Calculated properties

crystal, symmetry, case, method, remark, E_f [eV]
PbCdSn2Se4, P-1, "neutral Pb_Se defect (next to 2 Cd, 1 Pb and 3 Sn), 32-atom cell, from the pure elements", r²SCAN+rVV10+SOC, doubtful: it includes the strain energy of another functional's geometry, 2.06
LaPt2Ag3, P6/mmm, "neutral Va_La defect, 36-atom cell, from the pure elements", TM, doubtful: it includes the strain energy of another functional's geometry, 5.53
Rh2ZnB, P21/m, "neutral B vacancy, 32-atom cell, from the pure elements", r2SCAN meta-GGA, -, 1.81
Y4SbBi3, P2/c, "neutral Va_Bi defect (site 1 of 3), 32-atom cell, from the pure elements", SCAN+rVV10, doubtful: it includes the strain energy of another functional's geometry, 3.20
YCuSi, P-6m2, "neutral Cu_Y defect, 36-atom cell, from the pure elements", vdW-DF-cx, doubtful: it includes the strain energy of another functional's geometry, 4.14
Mg2Ni3Si Laves phase, -, "neutral Ni_Si defect, 24-atom cell, from the pure elements", r²SCAN+rVV10, -, 2.00
YGa2Sb, P4/mmm, "neutral Va_Y defect, 32-atom cell, from the pure elements", HSE06 hybrid DFT, doubtful: it includes the strain energy of another functional's geometry, 2.66
Be3HgZn2Te6, P3m1, "neutral Va_Te defect (next to 3 Be and 1 Hg), 36-atom cell, from the pure elements", r2SCAN meta-GGA, doubtful: a label or description may not fit the structure that was computed, 2.21